| compound | space group | method | ΔEf [eV per atom] | measured |
|---|---|---|---|---|
| BeO | I4/m | DFT-r2SCAN | -2.91 | BeO (wurtzite, P63mc): formation enthalpy -609.6 kJ/mol (298 K) |
| InBiS₂ | R3m | DFT (LDA) | -0.41 | - |